DFT results

compound	symmetry	system	method	remark	result
B2 IrYb	-	-	N12	-	mean carrier speed at the Fermi energy 9.965 10⁵ m/s
CaN2Ti	Pmmn	-	CAM-B3LYP	-	theoretical widest band gap in the vicinity of the Fermi level 4.697 eV; theoretical HOMO-LUMO gap 4.697 eV
Ca5SSe3SrTe2	Cm	-	r²SCAN	-	orientationally averaged effective hole mass (harmonic average) 0.430 m0; ΔH_mix relative to Ca6SSe3Te2 (C2/m) and Sr6SSe3Te2 (C2/m) 13.69 meV/atom
Al3Cu2	P-3m1	substitutional vanadium impurity at the Al site (11-fold site), 1-in-18 replacement	LDA	-	average DOS within approximately ±0.4 eV of the Fermi level 0.331 states/eV per atom; spin polarization near the Fermi level 3.38 %; total magnetic moment per cell 2.094 μB; max. atomic spin moment ms 1.867 μB
ordered Cd0.25Zn0.75S	R3m	neutral S vacancy (site 1 of 4), 32-site supercell, all Δμ = 0 relative to the elemental phases	PBEsol+D3(BJ)	doubtful: it includes the strain energy of another functional's geometry	E_f 5.05 eV
MgPd3P	P21/m	-	vdW-DF-C09	-	average DOS within approximately ±0.2 eV of the Fermi level 0.417 states/eV per atom
ordered K1.75Na0.25O	Imm2	-	PBEsol	-	ΔH_mix relative to K2O (P42/mnm) and Na2O (P42/mnm) 9.675 meV/atom
Al2O6W	P-31m	(11-20) surface plane, t_film = 9.5 Å	LDA	-	theoretical minimum vertical band gap 2.560 eV
AgBaBiSe3	P21/m	(010) surface plane, t_film = 8.5 Å	WC	-	CBM depth below vacuum 3.33 eV
Ca6S5	C2/m	(010) surface plane, t_film = 11.9 Å	PET-MAD-S 1.6+D3(BJ) (machine-learned potential)	-	surface energy 1.19 J/m²
Hg2PoTe	P4/mmm	-	PET-MAD-S 1.6 (machine-learned potential)	-	volume 29.3 Å³/atom
Al2B5N7	R3m	Zn substituting for B (site 2 of 5), 20% Zn	TASK	doubtful: the moment doesn't fit the electron count, so bands are partly filled on this k-mesh	theoretical widest band gap in the vicinity of the Fermi level 2.406 eV; theoretical HOMO-LUMO gap 0.000 eV
SnV2	I4/mmm	(110) surface plane, t_film = 4.6 Å	PBEsol+DMFT	-	theoretical energy gap 0.00 eV
magnesium indium selenide	P-42m	substitutional Sb impurity at the Se site, 1-in-16 replacement	r2SCAN+D4	-	theoretical widest band gap in the vicinity of the Fermi level 0.830 eV; theoretical HOMO-LUMO gap 0.830 eV
Pt5Ti3	P4/mmm	(110) surface plane, t_film = 11.7 Å	PBEsol	-	surface energy 1.71 J/m²
CaCu4Zn2	-	(101) thin film, ~8 Å thick, indexed on the ordered crystal's axes, outermost Cu replaced by Au	PBEsol	-	mean nearest-neighbor separation 2.521 Å; thickness excluding van der Waals radii 6.534 Å; nearest-neighbour separation between a substitutional atom and the host film 2.519 Å
CuTaZn2	P4mm	(110) surface plane, t_film = 7.9 Å	LDA	doubtful: it includes the strain energy of another functional's geometry	surface energy 2.07 J/m²
Ti3W2Zn	P4/mmm	-	PBEsol	-	average DOS within approximately ±0.2 eV of the Fermi level 1.171 states/eV per atom
RbSe4TaTl2	I-42m	-	HLE16	-	median of the optical transition energies 5.074 eV
Ta2Mo	C2/m	(100) surface, 12.0 Å film	r²SCAN	doubtful	average DOS within approximately ±0.2 eV of the Fermi level 1.094 states/eV per atom
AuCoO2	R-3m	(11-20) surface plane, t_film = 10.0 Å	PBEsol	doubtful	work function φ 4.85 eV
Ca3Co4Ga2	C2/m	(010) surface, 6.1 Å film	PBEsol	-	average DOS within approximately ±0.2 eV of the Fermi level 0.967 states/eV per atom; spin polarization near the Fermi level -45.36 %; max. atomic spin moment ms 1.217 μB
Pd5Se	P-1	-	r²SCAN	-	average DOS within approximately ±0.4 eV of the Fermi level 0.712 states/eV per atom; isotropic shear modulus μ (Hill approximation) 36.78 GPa; E_Hill 102.3 GPa; Voigt-Reuss-Hill Poisson ratio ν_VRH 0.391; longitudinal sound velocity vl (polycrystalline) 4.325 km s⁻¹; polycrystalline shear wave velocity 1.829 km s⁻¹
As4B2In3P	Imm2	(100) surface plane, t_film = 5.7 Å	r²SCAN	-	theoretical energy gap 0.00 eV